Crystal  Space group  Case  Functional  Calculated band gap [eV]
InGaAl2N4  Cm  (010) surface, 8.1 Å film  PBE0@PBE  3.22